| Crystal | Symmetry | Case | Method | Result |
|---|---|---|---|---|
| HfZrS4 | P-3m1 | +1.6% biaxial strain in the (0001) plane | GW (G0W0@PBE) | theoretical direct gap Eg,dir 2.309 eV |
| ordered NbW0.5Mo0.5 | P2/m, #10 | -3.6% biaxial strain in the (100) plane, other dimensions held | LDA | D(E) averaged from about 0.2 eV below to about 0.2 eV above EF 0.549 states/eV per atom; mean Fermi speed 7.230 10⁵ m/s; ΔE vs. the undeformed cell 79.60 meV/atom; average of the two in-plane principal stresses (tension taken as positive) -23.74 GPa |